First-principles data

With DFT-r2SCAN, we obtain for Lu2S3 in Pnma, No. 62 (+2% strain along [001], no Poisson relaxation) an average nearest-neighbor distance of 2.721 Å, a shortest S nearest-neighbour distance of 2.694 Å and a maximum distance from S to its first-shell neighbors of 2.828 Å.
Calculations on ZrNiSi in P-62m, No. 189 (in the ZrRuSi lattice) with DFT-r2SCAN yield an average nearest-neighbor distance of 2.586 Å and a mean Ni-site bond distance (CN = 12) of 2.819 Å.
With DFT-HSE06, we obtain for 3R-AgAlO2 (-2.4% strain along [1-100], no Poisson relaxation) an average nearest-neighbor distance of 1.941 Å, a shortest Al nearest-neighbour distance of 1.890 Å and a maximum distance from Al to its first-shell neighbors of 1.916 Å.
Calculations on Nd2MnO4 in I4/mmm, No. 139 (in the Nd2CuO4 lattice) with DFT-PBEsol yield an average nearest-neighbor distance of 2.131 Å and a mean Mn-site bond distance (CN = 4) of 1.946 Å.
With r2SCAN+D3(BJ), we obtain for Sb2Te3 in R-3m (+1.5% biaxial strain in the (10-10) plane, other dimensions held) an average nearest-neighbor distance of 3.025 Å, a shortest Sb nearest-neighbour distance of 2.984 Å and a maximum distance from Sb to its first-shell neighbors of 3.217 Å.
Calculations on Ti2TaS2Se4 in P3m1, No. 156 (in the Ti2VS2Se4 lattice) with r2SCAN+D3(BJ) yield an average nearest-neighbor distance of 2.519 Å and a mean Ta-site bond distance (CN = 6) of 2.482 Å.
With rVV10, we obtain for C9H14Br6N2O4 in P2_1, No. 4 (in the C9H14Cl6N2O4 lattice) an average nearest-neighbor distance of 1.295 Å and an average distance from the Br site to the atoms in its nearest-neighbour shell of 1.979 Å.
With DFT-HSE06, we obtain for K2NiH4 in I4/mmm, No. 139 (sheared by +2.25% between the [001] and [100] axes) an average nearest-neighbor distance of 1.888 Å, a shortest Ni nearest-neighbour distance of 1.534 Å and a maximum distance from Ni to its first-shell neighbors of 1.534 Å.
Calculations on NbS in P-6m2, No. 187 (+1.5% strain along [1-100], no Poisson relaxation) with DFT-r2SCAN yield an average nearest-neighbor distance of 2.533 Å, a shortest S nearest-neighbour distance of 2.533 Å and a maximum distance from S to its first-shell neighbors of 2.541 Å.
Calculations on Sn4Zn4S7Se in P3m1 (on the lattice of Pb4Zn4S7Se) with r2SCAN+rVV10 yield an average nearest-neighbor distance of 2.480 Å and a mean Sn-site bond distance (CN = 3) of 2.665 Å.
With DFT-r2SCAN, we obtain for Lu3HfN4 in Cmmm, No. 65 (in the Y3HfN4 lattice) an average nearest-neighbor distance of 2.354 Å and a mean Lu-site bond distance (CN = 6) of 2.414 Å.
Calculations on C15 ZrCo2 (+1.5% equibiaxial strain in (001), other strain components zero) with DFT-r2SCAN yield an average nearest-neighbor distance of 2.572 Å, a shortest Co nearest-neighbour distance of 2.437 Å and a maximum distance from Co to its first-shell neighbors of 2.455 Å.